DFT results

DFT (r2SCAN) predicts that SrZrSe3 [Pnma] has a mass density of 5.26 g/cc, a formation energy ΔEcp relative to the most competing phases of 12 meV per atom and a crystal binding energy relative to isolated atoms of 4.90 eV atom⁻¹.

DFT (r2SCAN) predicts that monoclinic Li3TaO4 [P2/c] has a mass density of 5.92 g/cc and a crystal binding energy relative to isolated atoms of 5.71 eV atom⁻¹.

r2SCAN+U gives rhombohedral Na2FeScO4 [R-3m] a mass density of 3.93 g/cc and a formation energy ΔEcp relative to the most competing phases of 10 meV per atom.

DFT (r2SCAN) gives orthorhombic GdRh5H4 [Cccm] a mass density of 9.99 g/cc, a crystal binding energy relative to isolated atoms of 4.31 eV atom⁻¹ and a density of states at the Fermi level of 0.56 per eV per atom.

optB86b-vdW predicts that ErI3 [R-3] has a mass density of 5.57 g/cc and a formation energy ΔEcp relative to the most competing phases of -210 meV per atom. Experimentally, it has a density of 5.5 g/cm³ (hexagonal, approximate).

DFT (PBE) predicts that orthorhombic CsDyZnTe3 [Cmcm] has a mass density of 5.47 g/cc and a formation energy ΔEcp relative to the most competing phases of -25 meV per atom. As measured, CsDyZnTe3 (Cmcm) has a density of 5.803 g/cm³ (orthorhombic, 153 K, calculated from X-ray cell).

r2SCAN+U gives monoclinic ScW2O6 [Pc] a mass density of 8.03 g/cc.

DFT (PBE) predicts that cubic Li2PdAl [F-43m] has a mass density of 4.30 g/cc, a formation energy ΔEcp relative to the most competing phases of -49 meV per atom, a crystal binding energy relative to isolated atoms of 3.12 eV atom⁻¹ and a density of states at the Fermi level of 0.38 per eV per atom.

DFT (r2SCAN) gives cubic Cs2BeSn4 [F-43m] a mass density of 5.09 g/cc, a formation energy ΔEcp relative to the most competing phases of 152 meV per atom and a crystal binding energy relative to isolated atoms of 2.69 eV atom⁻¹.

DFT (r2SCAN) predicts that orthorhombic Sr2MnGaO5 [Cmc2_1] has a mass density of 5.45 g/cc, a formation energy ΔEcp relative to the most competing phases of 49 meV per atom and a crystal binding energy relative to isolated atoms of 5.22 eV atom⁻¹.

r2SCAN+rVV10 predicts that rhombohedral RhTe6Cl3 [R-3c] has a mass density of 5.09 g/cc, a formation energy ΔEcp relative to the most competing phases of 45 meV per atom and a crystal binding energy relative to isolated atoms of 2.92 eV atom⁻¹.

DFT (r2SCAN) gives monoclinic LuHfHO3 [Pc] a mass density of 9.27 g/cc.